Simulation summary

When Cu-for-Al substitution at the Al3Sc(111)‖w-AlN(000-1) (N-terminated) coincidence interface (most stable site, one solute atom per 1.16 nm², matched at 4:13 surface cells, rotated by 13.9°, AlN strained by 3.2% and 3.2%) is calculated with r2SCAN meta-GGA (remark: an idealized interface, with no sites tried inside the AlN), the distance between the copper solute and its closest aluminum neighbor is 2.52 Å, the distance between the copper solute and its closest scandium neighbor is 2.62 Å, the Cu solute charge from Bader analysis is -1.68 e and the Voronoi cell volume of the Cu solute is 15.8 Å³.